Simulation summary

r²SCAN run on TiRhZn (space group P-3m1) finished: lattice constant a = 4.360 Å, unit-cell edge length c = 5.253 Å, density ρ = 8.299 g/cm3, average nearest-neighbor distance = 2.589 Å, separation of the closest pair of atoms = 2.570 Å
WC run on RhBi2 (space group P21/c), (010) surface, 3.4 Å film finished: DOS within ~0.2 eV of E_F = 0.891 states/eV per atom
r²SCAN run on Ir4CuGa3 (space group I4/mmm), (100) surface, 4.2 Å film finished: DOS within ~0.2 eV of E_F = 0.935 states/eV per atom
PBEsol run on CdCa₂Sb₂(100) (space group Pnma, orthorhombic), 10.7 Å slab finished: surface formation energy = 0.46 J/m2
r²SCAN run on Co₂Ir₂Ru(101̄1) (space group R3̄m, rhombohedral), 9.1 Å slab finished: DOS within ~0.2 eV of E_F = 1.110 states/eV per atom, spin polarisation near the Fermi level = -17.14 %, largest atomic spin magnetic moment = 2.173 Bohr magnetons
r²SCAN run on half-Heusler HfRhAs (space group F-43m), neutral Rh interstitial, 24-atom cell, from the pure elements finished: E_f = 2.07 eV
r²SCAN run on Pb₄GeSe₅(100) (space group I4, tetragonal), 9.5 Å slab finished: IP = 4.81 eV
r²SCAN run on Cd8S6SeTe (space group R3m) finished: lattice constant a = 4.235 Å, unit-cell edge length c = 83.14 Å
PBEsol+D3 run on Cu₂MgSe₂(112̄0) (space group R3̄m, rhombohedral), 3.9 Å slab finished: surface formation energy = 0.81 J/m2
PBEsol run on TiCeGe(100) (space group P4/nmm, tetragonal), 8.0 Å slab finished: surface formation energy = 1.52 J/m2
PBEsol run on Ni₂ZrMg(110) (space group Fm3̄m, cubic), 4.4 Å slab finished: calculated band gap E_g = 0.00 eV
r²SCAN-L run on Ni₁₂Sc₂P₇ (space group P6̄, hexagonal), P_Sc× center (15-fold site), 42-atom supercell finished: DOS within ~0.4 eV of E_F = 0.524 states/eV per atom
r²SCAN+rVV10 run on Co₆VGe (space group P4/mmm, tetragonal) (remark: doubtful) finished: DOS within ~0.4 eV of E_F = 0.880 states/eV per atom, spin polarisation near the Fermi level = -55.50 %, largest atomic spin magnetic moment = 1.747 Bohr magnetons
PET-OMat-S (machine-learned potential) run on Au2Sn3 (space group R-3c) finished: isotropic shear modulus μ (Hill approximation) = 9.17 GPa, VRH-averaged elastic modulus E = 26.16 GPa, single-crystal elastic constant C11 = 88.16 GPa, single-crystal elastic constant C12 = 60.87 GPa, single-crystal elastic constant C13 = 57.26 GPa, single-crystal elastic constant C33 = 54.26 GPa
SCAN+rVV10 run on AlZn₂Pt₅ (space group Pbam, orthorhombic), Au_Pt center (next to 1 Al, 7 Pt and 4 Zn), 1/20 substitution finished: DOS within ~0.4 eV of E_F = 0.332 states/eV per atom
r²SCAN+SOC run on Au₅ScY₄(110) (space group P4/mmm, tetragonal), 9.9 Å slab (remark: doubtful: it includes the strain energy of another functional's geometry) finished: surface formation energy = 1.09 J/m2